Calculated properties

| compound | case | theory | remark | per-cell infrared absorption intensity for light polarized normal to the surface [km/mol] |
|---|---|---|---|---|
| OH-terminated α-cristobalite SiO<sub>2</sub>(101) with 4.9 single Si-OH groups per nm² | band of the skeletal bend at O bonded to C and Hf (mixed with the skeletal bend at Hf bonded to five O; rock of CH3 bonded to C; 2 modes per cell) at the reacting site after the step O-H* + Hf(OEt)4 → O-Hf(OEt)3* + EtOH, 1.6 nm² cell | r²SCAN+rVV10 | not checked against measurements; the product may have lower forms | 21 |
| amorphous InGaZnO<sub>4</sub> with 6.9 OH/nm² | band of the O-H stretch of OH bonded to Ga and Mo (one mode per cell) at the reacting site before the step O-MoO2Cl* + H2O → O-MoO2(OH)* + HCl (earlier: MoO2Cl2 binds at O-H and loses Cl as HCl), 1.2 nm² cell | r²SCAN+rVV10 | not checked against measurements; one small patch, and a learned potential made the glass | 18 |